DFT results

1. BaLiBS3 in P2_1/c: r2SCAN rms displacement at 298 K (B, a) 0.111 Å, rms displacement at 298 K (B, b) 0.102 Å, rms displacement at 298 K (B, c) 0.111 Å, rms displacement at 298 K (S, a) 0.137 Å, rms displacement at 298 K (S, b) 0.112 Å, rms displacement at 298 K (S, c) 0.132 Å
2. MnTe2O5 in Pbcn: r2SCAN+U rms displacement at 298 K (Mn, a) 0.100 Å, rms displacement at 298 K (Mn, b) 0.094 Å, rms displacement at 298 K (Mn, c) 0.090 Å, rms displacement at 298 K (Te, a) 0.085 Å, rms displacement at 298 K (Te, b) 0.088 Å, rms displacement at 298 K (Te, c) 0.100 Å
3. Ca3BCNCl2 in Pnma: r2SCAN rms displacement at 298 K (Ca, a) 0.096 Å, rms displacement at 298 K (Ca, b) 0.094 Å, rms displacement at 298 K (Ca, c) 0.099 Å, rms displacement at 298 K (B, a) 0.090 Å, rms displacement at 298 K (B, b) 0.085 Å, rms displacement at 298 K (B, c) 0.088 Å
4. Tl2TcF6 in P-3m1: r2SCAN rms displacement at 298 K (Tl, c) 0.179 Å, rms displacement at 298 K (Tl, perpendicular to c) 0.164 Å, rms displacement at 298 K (Tc, c) 0.123 Å, rms displacement at 298 K (Tc, perpendicular to c) 0.114 Å, rms displacement at 298 K (F, c) 0.170 Å, rms displacement at 298 K (F, perpendicular to c) 0.167 Å
5. In2CrF5 in P-1: r2SCAN+U+rVV10 rms displacement at 298 K (In, a) 0.162 Å, rms displacement at 298 K (In, b) 0.161 Å, rms displacement at 298 K (In, c) 0.177 Å, rms displacement at 298 K (Cr, a) 0.101 Å, rms displacement at 298 K (Cr, b) 0.087 Å, rms displacement at 298 K (Cr, c) 0.113 Å
6. CrAlGeO6 in P4_2nm: r2SCAN+U rms displacement at 298 K (Al, c) 0.052 Å, rms displacement at 298 K (Al, perpendicular to c) 0.060 Å, rms displacement at 298 K (Cr, c) 0.048 Å, rms displacement at 298 K (Cr, perpendicular to c) 0.057 Å, rms displacement at 298 K (Ge, c) 0.049 Å, rms displacement at 298 K (Ge, perpendicular to c) 0.057 Å
7. α-Mn2GeO4: r2SCAN+U rms displacement at 298 K (O, a) 0.092 Å, rms displacement at 298 K (O, b) 0.090 Å, rms displacement at 298 K (O, c) 0.079 Å
8. AgZn2GaTe4 in I-42m: r2SCAN+rVV10 rms displacement at 298 K (Te, c) 0.113 Å, rms displacement at 298 K (Te, perpendicular to c) 0.111 Å